Calculated properties

According to HSE06 ΔSCF on r²SCAN+rVV10 geometries, a C atom (in C6H16NSi; bonded to 3 H and C; one of 4 alike) of reacted SiH3(NiPr2) (split into C6H16NSi (on O) and H (on Si)) on amorphous SiO2 with 4.1 OH per nm² (coverage 0.69 per nm²) (remark: not checked against measurements; one small patch, and a learned potential made the glass; the surface is metastable, as it has a lower form; other products may be lower) has a C 1s binding energy shift relative to C bonded to 3 H and C in gas-phase SiH3(NiPr2) of -0.19 eV.

At the PBEsol ΔSCF on r²SCAN+rVV10 geometries level, a C atom (bonded to 3 H and C; one of 4 alike) of intact adsorbed SiH2(NEt2)2 on clean α-Al2O3(0001) slab (areal coverage of 0.73 per square nanometer) (remark: not checked against measurements; partly dissociated, with a bond stretched by over 18%) shows a core-level C 1s binding-energy shift (relative to C bonded to 3 H and C in gaseous SiH2(NEt2)2) of -0.48 eV.

At the RPBE ΔSCF on r²SCAN+rVV10 geometries level, a C atom (in CH3; bonded to 3 H, and to 3 Ru of the surface) of reacted AlMe2(OiPr) (split into C4H10AlO (on Ru) and CH3 (on Ru)) on adsorbate-free Ru (0001) facet (areal coverage of 0.99 per square nanometer) (remark: not checked against measurements; other products may be lower) shows a C 1s binding energy shift relative to C bonded to 3 H and Al in gas-phase dimethylaluminum isopropoxide, after adding the work function of the adsorbate-free surface of -0.44 eV.